CrAl8 (space group I4/mmm), neutral Al vacancy (next to 10 Al and 2 Cr), 27-atom cell by HSE06 hybrid DFT -> density of states within about 0.4 eV of the Fermi energy 0.374 states/eV per atom, largest single-site spin moment (m_max) 3.591 μ_B
Al8C3N4 (space group R-3m), Br atom occupying a N lattice site (BrN) (site 2 of 2), 8.33% Br by DFT (PBEsol) (remark: doubtful: this method may have relaxed the cell to another structure than the given one) -> density of states within about 0.4 eV of the Fermi energy 0.136 states/eV per atom